Simulation summary

Calculations on orthorhombic Bi1 In1 Sr4 [Pmmn] with r²SCAN yield a total solar absorptance of an opaque surface of 54 %, a visible transmittance T_vis at a film thickness of 10 nm of 38 %, a width of the hyperbolic region of 0.00 eV and an avg. Im ε_inter for λ from 800 to 2500 nm of 18.